When scandium at the aluminum position complexed with a missing nitrogen atom in wurtzite AlN (most stable configuration of each charge state) is calculated with HSE06 (remark: not checked against measurements), the lowest principal value of the elastic dipole (positive if it expands the crystal) (charge 0) is 0.8 eV, the middle principal value of the elastic dipole (positive if it expands the crystal) (charge 0) is 6.6 eV and the highest principal value of the elastic dipole (positive if it expands the crystal) (charge 0) is 11.9 eV.
When gaseous BCl2(NiPr2) (name: dichloro(diisopropylamino)borane) is calculated with binary-encounter-Bethe (BEB) theory on Hartree-Fock orbitals with an ωB97M-V threshold (remark: not checked against measurements), the total electron-impact ionization cross section at 70 eV is 24.8 Å², the total electron-impact ionization cross section at 100 eV is 24.2 Å², the total electron-impact ionization cross section at 200 eV is 19.2 Å², the total electron-impact ionization cross section at 500 eV is 11.2 Å² and the total electron-impact ionization cross section at 1000 eV is 6.80 Å².
We ran rev-vdW-DF2 on the reaction Ru(tmm)(CO)3* → Ru(tmm)(CO)2* + CO* on Ru(10-15) precovered with 8.9 NH per nm² (1.69 nm² cell, tmm: trimethylenemethane) (remark: this method missed its lab check on clean surfaces' barriers; the clean surface's value is doubtful) and found that its energy of the transition state less that on the clean surface, both relative to the gas is 2.79 eV.
When F on O's site in ZrSiO4 [I41/amd] (net spin 0 μB at charge +1 and 1 μB at charge 0) is calculated with DD-r²SCAN + one-dimensional multiphonon theory with HSE06 coupling (remark: one charge is never the lowest (negative U); the carrier changes its orbital on the way; from an extrapolated curve; near or past the s-wave limit, so it only shows fast capture; such values missed their lab check badly, and real capture can be far faster), the direct multiphonon capture cross-section at 300 K (electron capture at charge +1) is 2.3e-13 cm².
We ran HSE06 on V on C's site in 3C-SiC [F-43m] (charge +1, 2 unpaired electrons, V relaxed off the site, like an interstitial beside a vacancy) and found that its distance from V to Si (the 2nd to 3rd nearest Si among the neighbors of V and of its starting site) is 2.22 Å, its stretching force constant between V and Si (the 2nd to 3rd nearest Si among the neighbors of V and of its starting site) is 16.7 eV/Å², its distance from V to Si (the 4th nearest Si among the neighbors of V and of its starting site) is 3.00 Å and its stretching force constant between V and Si (the 4th nearest Si among the neighbors of V and of its starting site) is -1.4 eV/Å².
When the reaction Cu(dmap)2* → Cu(dmap)* + dmap* on Al-terminated θ-CuAl2(001) precovered with 2.7 C2H5 per nm² (1.83 nm² cell, dmap: 1-dimethylamino-2-propoxide) is calculated with rev-vdW-DF2 (remark: this method missed its lab check on clean surfaces' barriers; the surface itself rearranges; an adsorbed state may be short-lived; the saddle has no imaginary mode on a rigid slab), the activation barrier from the adsorbed reactant is 0.04 eV.
We ran r2SCAN on amorphous gallium zinc oxide (Ga:Zn = 1:1 in atomic ratio) with interstitial oxygen (mean of the values at the individual sites) (remark: a learned potential made the glass; not checked against measurements; it may sooner change its charge at most sites; a lower hop is often missed) and found that its lowest single-hop barrier (charge 0, the O-O bond passes to another pair of O) is 0.98 eV.
When an O atom (bonded to 2 In and 2 Ga; 3.55 Å from the defect) at interstitial H (charge +1; as a hydroxyl; nearest metals In at 2.7 Å, In at 2.7 Å, In at 2.8 Å, Ga at 3.0 Å and Ga at 3.4 Å) in amorphous InGaO_x (In/Ga = 1/1) is calculated with r2SCAN (remark: not checked against measurements; a learned potential made the glass; without the cell's charged background, about 0.2 eV higher per unit of positive charge; with the core hole its sign may differ), the initial-state O 1s binding-energy shift (relative to its element's mean in the defect-free film) is 0.32 eV and the initial-state O 1s binding-energy shift (relative to the same atom without the defect) is 0.13 eV.
We ran PBEsol on HSE06 geometries on carbon at the phosphorus position complexed with a phosphorus-on-indium antisite defect in zinc blende InP [F-43m] (charge 0, spin 1/2, about Cs symmetry, nucleus: P with 1 P at 2.37 Å and 3 In at 2.60 to 2.67 Å, 3.8 Å from the atom with the most spin, mean of 2 alike) and found that its net spin on the atom (in its Voronoi cell) is 0.076 electrons.
We ran PBEsol ΔSCF on r²SCAN+rVV10 geometries on a Hf atom (in a molecule with no bond to the surface; bonded to 12 C) of intact adsorbed HfCp2Me2 on amorphous Al₂O₃ surface with OH at an areal density of 7.2 nm⁻² (coverage = 0.90/nm2) (remark: not checked against measurements; one small patch, and a learned potential made the glass; the surface is metastable, as it has a lower form; less sure for a transition metal in a compound) and found that its core-level Hf 4f7/2 binding-energy shift (relative to Hf bonded to 12 C in gaseous HfCp2Me2) is -0.70 eV.
We ran PBEsol at r²SCAN's lattice on boron at the magnesium position in B1 MgO (charge 0, C3v symmetry, local vibrational mode: the highest of 2) (remark: its lab check passed, but had no case like this) and found that its harmonic wavenumber is 702 cm-1.
We ran HSE06 on silicon at the arsenic position complexed with a missing arsenic atom in zinc blende GaAs [F-43m] (charge +1, spin 1/2, about Cs symmetry, nucleus: Ga with 3 As at 2.45 to 2.46 Å, with the most spin) (remark: this charge is never the stable one; the isotropic part lacks core polarization) and found that its principal ⁶⁹Ga hyperfine value (smallest in size) is 717 MHz, its principal ⁶⁹Ga hyperfine value (middle in size) is 717 MHz and its principal ⁶⁹Ga hyperfine value (largest in size) is 927 MHz.
We ran B3LYP-D4/C-PCM on the second intermediate in the aqueous cleavage of the Ge-Ge bond of Ge(GeH3)(OH)2-GeH3 (a cluster model of germanium) by F⁻ (6 further explicit waters, etchant at 1 mol/L, associative path; at this point: with the bond broken and a new group on the center) and found that its Ge-Ge distance (bond to the leaving group) is 4.171 Å, its Ge-F distance (new bond) is 1.802 Å and its angle between the new bond and the bond to the leaving group is 117 degrees.
When the gas-phase ion-pair formation e⁻ + Ti(NMe2) → Ti⁻ + NMe2⁺ (rearranged) + e⁻ is calculated with CCSD(T)//ωB97X-D3(BJ) (remark: not checked against measurements; a ground state's spin is unsure), the thermochemical threshold energy at 0 K is 8.65 eV.
We ran rev-vdW-DF2 on SiH₃SiHSiH₃ at the Si-terminated (111) surface of CoSi₂ precovered by 1.3 iPr-amd per nm² (1.49 nm² cell, iPr-amd: N,N'-diisopropylacetamidinate) (remark: this method missed its lab check on clean surfaces; an adsorbed state may be short-lived; a bond is so stretched that an adsorbate may be little more than its pieces; the clean surface was searched harder than the layer; the clean surface's cell may differ in width) and found that its change in adsorption energy from the clean surface (positive if weaker) is 0.75 eV.
We ran HSE06 on substitutional aluminum complexed with the carbon self-interstitial in diamond (C) (charge 0, spin 1/2, about C1 symmetry, nucleus: C with 4 C at 1.50 to 1.56 Å, 2.18 Å from the atom with the most spin) and found that its principal ¹³C hyperfine value (smallest in size) is 41.7 MHz, its principal ¹³C hyperfine value (middle in size) is 42.2 MHz, its principal ¹³C hyperfine value (largest in size) is 54.4 MHz and its core-polarization part of the isotropic ¹³C hyperfine coupling is -2.77 MHz.
When the band of the twist of SiH2 bonded to two O (one mode per cell) at the reacting site after the step O-SiH3* + H2O → O-SiH2(OH)* + H2 (earlier: SiH3(NiPr2) binds at O-H and loses NiPr2 as HNiPr2) on a-InGaZnO₄ with 6.9 surface OH sites per nm² (simulation cell of 1.2 nm²) is calculated with r²SCAN+rVV10 (remark: such values missed their lab check in r2SCAN+rVV10; one small patch, and a learned potential made the glass; the product may have lower forms), the harmonic wavenumber is 730 cm-1 and the harmonic wavenumber with D in place of H is 542 cm-1.
When a zero-bias MIM junction of FE Hf₀.₅Zr₀.₅O₂(001) (Pca2_1) with W(110) on both sides (8 cation planes thick, ordered alloy, bcc W strained to fit the film, abrupt single-domain model, polarization counted from cubic fluorite, with 1/2 O removed for each outermost cation at its top interface, polarized away from the top interface) is calculated with r²SCAN+rVV10 (remark: not checked against measurements), the out-of-plane electric field in the film (negative if it opposes the polarization) is 2.9 MV/cm.
When cyclo[C(CH₃)N(CH₃)SiHN(CH₃)]* → cyclo[C(CH₃)N(CH₃)SiN(CH₃)]* + H* on Ni(111) is calculated with optB88-vdW//rev-vdW-DF2 (remark: not checked against measurements), the reaction energy (each species adsorbed separately) is -0.45 eV.
When cubic BN (F-43m) with O/(O+N) = 6.25% (5.3×10²¹ cm⁻³) (non-SOC calculation, ordered array of neutral impurities, host at its undoped r2SCAN lattice constants) is calculated with HSE06 on r²SCAN geometries (remark: not checked against measurements), the shift on doping of the lowest level into which the conduction band edge splits is -1.376 eV, the spectral weight of the lowest level into which the conduction band edge splits is 31 %, the shift on doping of the second-lowest level into which the conduction band edge splits is 0.181 eV and the spectral weight of the second-lowest level into which the conduction band edge splits is 66 %.
When a supported Re_6 cluster on a single layer of WS₂ (most stable structure located, not reacted with the substrate) is calculated with HSE06+D3(BJ)//r²SCAN+rVV10 (remark: the same calculation in r2SCAN+rVV10 missed its lab check; the intact adatom is only metastable), the binding energy per atom against isolated adatoms (positive if bound) is 3.15 eV.
When the insertion reaction TiF₄ + GeH₂ → Ti(GeH₂F)F₃ in the gas phase is calculated with r²SCAN-D4//ωB97X-D3(BJ) (remark: the same calculation in ωB97M-V missed its lab check on transition metals' reaction enthalpies; the bond is only partly broken in the product), the reaction enthalpy at 298 K is -62.6 kJ/mol.
When a regular Ga-O bond near the interface of amorphous SiO₂ on β-Ga₂O₃(-201) (0.0 Å into the β-Ga2O3 from interface 1, total charge 0, reaction: Ga-O + H2O → Ga-OH + H-O) is calculated with RPBE + transition-state theory with a kT/h prefactor (remark: one path at one site in one model; the bonds that change differ from those named; not checked against measurements), the log10 of the zero-point-corrected forward rate per second (at 125 °C) is 3.9, the log10 of the zero-point-corrected forward rate per second (at 400 °C) is 7.8, the log10 of the zero-point-corrected reverse rate per second (at 125 °C) is 1.3 and the log10 of the zero-point-corrected reverse rate per second (at 400 °C) is 6.3.
When the band of the skeletal bend at CH bonded to two C and Ru (mixed with the bend of CH bonded to two C and Ru; skeletal bend at Ru bonded to five C and two O; one mode per cell) at the reacting site before the step O-H* + O-Ru(C5H5)* → (O)2Ru* + CpH (earlier: RuCp2 binds at O-H and loses Cp as CpH) on a-SiO₂ with 4.1 surface OH sites per nm² (simulation cell of 1.5 nm²) is calculated with rev-vdW-DF2 (remark: such values missed their lab check in r2SCAN+rVV10; one small patch, and a learned potential made the glass), the harmonic wavenumber is 801 cm-1.